Calculations on wurtzite AlP (P6₃mc) (-1.6% biaxial strain in the (0001) plane) with AM05 yield a cell volume per atom of 20.0 A^3/atom.